[rev-vdW-DF2] Br in place of one Al atom 2.4 Å below the Al(111) surface, Br relaxes off the site (remark: this method missed its lab check on pure metals; a whole plane shifted sideways, so it may depend on the slab's size): substitution energy of Br for Al (Br referenced to gas-phase HBr minus ½ H2, Al to solid Al) = 1.25 eV, solute segregation energy (zero at the corresponding site 4.7 Å deep, negative where this site is more stable) = -0.43 eV
[r2SCAN+rVV10 on rescaled rev-vdW-DF2 geometries] Pd_Sc defect 4.9 Å beneath the Al/Sc-terminated (111) surface of Al3Sc (remark: the same calculation in rev-vdW-DF2 missed its lab check on pure metals): energy to replace one scandium atom with palladium using the elemental solids as reservoirs = 1.43 eV
[r2SCAN+rVV10 on rescaled rev-vdW-DF2 geometries] Ta substituting for one Al atom at a depth of 5.5 Å in Al-terminated γ-TiAl(110), indices of the four-atom cell (remark: the same calculation in rev-vdW-DF2 missed its lab check on pure metals; the slab may have a lower magnetic state): energy to replace one aluminum atom with tantalum using the elemental solids as reservoirs = 1.22 eV
[BEEF-vdW on rescaled rev-vdW-DF2 geometries] Ru_Ti defect 1.3 Å beneath the Al-terminated (110) surface of Al3Ti (remark: the same calculation in rev-vdW-DF2 missed its lab check on pure metals): energy to replace one titanium atom with ruthenium using the elemental solids as reservoirs = -0.27 eV, solute segregation energy (zero at the corresponding site 4.0 Å deep, negative where this site is more stable) = -0.01 eV
[RPBE on rescaled rev-vdW-DF2 geometries] Ni_Pt defect 1.0 Å beneath the Si-terminated (011) surface of PtSi, axes b < a < c (remark: the same calculation in rev-vdW-DF2 missed its lab check on pure metals): ΔE_subst with ferromagnetic Ni(s) as source and Pt(s) as sink = 0.59 eV, solute segregation energy (zero at the corresponding site 4.0 Å deep, negative where this site is more stable) = 0.24 eV
[RPBE on rescaled rev-vdW-DF2 geometries] Cl in place of one Si atom 4.5 Å below the Si-terminated hexagonal MoSi2(10-11) surface (remark: the same calculation in rev-vdW-DF2 missed its lab check on pure metals): substitution energy of Cl for Si (Cl referenced to gas-phase HCl minus ½ H2, Si to solid Si) = 4.80 eV
[BEEF-vdW on rescaled rev-vdW-DF2 geometries] single Si dopant replacing a host atom 4.6 Å under the Nb(110) surface (remark: the same calculation in rev-vdW-DF2 missed its lab check on pure metals): energy to replace one niobium atom with silicon using the elemental solids as reservoirs = -1.05 eV
[rev-vdW-DF2] Sn replacing one Rh atom at a depth of 0.8 Å in Si-terminated RhSi(011) (MnP structure), axes b < a < c, Sn relaxes off the site (remark: this method missed its lab check on pure metals): E_f(Sn_Rh) with μ_Sn from solid α-Sn and μ_Rh from solid Rh = 1.25 eV